Calculated properties

Crystal & System & Method & Remark & Nuclear quadrupole coupling constant C_Q of ¹⁷O [MHz] \\
\hline
low-density amorphous InGaZnO$_{4}$ (5.53 g/cm³) & O atom (bonded to 1 In, 1 Ga and 1 Zn; 2.71 Å from the defect) at an O vacancy holding one H (charge +1; as H on metal; the missing O was bonded to 1 Ga and 2 Zn; nearest metals Zn at 2.1 Å, Ga at 2.2 Å, Zn at 2.5 Å, Zn at 3.3 Å and Ga at 3.8 Å) & LAK on r2SCAN geometries & such values missed their lab check; a learned potential made the glass; includes a lasting rearrangement of the glass & 5.08 \\